{"formula": "IrO3", "sg": "R-3c", "xc": "r2SCAN", "density [g/cm³]": 9.37, "energy above competing phases [meV/atom]": 110, "cohesive energy [eV/atom]": 4.52, "states at Fermi level [per eV per atom]": 0.44}
{"formula": "RhNiEr3Si4", "sg": "P-6, No. 174", "xc": "r2SCAN+rVV10", "density [g/cm³]": 7.90, "energy above competing phases [meV/atom]": 59, "states at Fermi level [per eV per atom]": 0.50}
{"formula": "Bi3Rh2I2", "sg": "R-3m, No. 166", "xc": "r2SCAN+D4", "density [g/cm³]": 8.60, "energy above competing phases [meV/atom]": 256, "states at Fermi level [per eV per atom]": 0.62}
{"formula": "TiReCo2", "sg": "Fm-3m", "xc": "r2SCAN", "density [g/cm³]": 11.14, "energy above competing phases [meV/atom]": 90, "cohesive energy [eV/atom]": 5.53, "states at Fermi level [per eV per atom]": 0.45}
{"formula": "1T-PdTe2", "xc": "r2SCAN+rVV10", "density [g/cm³]": 8.18, "cohesive energy [eV/atom]": 3.50, "states at Fermi level [per eV per atom]": 0.473, "observed": "density = 8.3 g/cm³ (Cd(OH)2 (C6) type, single crystal, X-ray density)"}
{"formula": "Ti2Pr2O5S2", "sg": "I4/mmm, No. 139", "xc": "r2SCAN", "density [g/cm³]": 4.95, "energy above competing phases [meV/atom]": -16}
{"formula": "ScAlN2", "sg": "R-3m", "xc": "r2SCAN", "density [g/cm³]": 4.23, "energy above competing phases [meV/atom]": 182, "cohesive energy [eV/atom]": 6.02}
{"formula": "AlAsO4", "sg": "P2/c", "xc": "r2SCAN+rVV10", "density [g/cm³]": 5.25, "energy above competing phases [meV/atom]": 21, "cohesive energy [eV/atom]": 5.25, "observed": "AlAsO4 (trigonal, P3121): density = 3.25 g/cm³ (298 K)"}
{"formula": "W2MgRb4O6F6", "sg": "R-3m, No. 166", "xc": "r2SCAN", "density [g/cm³]": 5.47, "energy above competing phases [meV/atom]": 25, "cohesive energy [eV/atom]": 5.12}
{"formula": "Hf3Pt3In2Sb", "sg": "Imm2", "xc": "PBEsol", "density [g/cm³]": 12.89, "energy above competing phases [meV/atom]": 32, "states at Fermi level [per eV per atom]": 0.73}
{"formula": "NbS2I2", "sg": "C2/m, No. 12", "xc": "r2SCAN+D4", "density [g/cm³]": 4.62}
{"formula": "baddeleyite-type ScOF", "xc": "r2SCAN", "density [g/cm³]": 3.87, "energy above competing phases [meV/atom]": -28, "cohesive energy [eV/atom]": 6.66}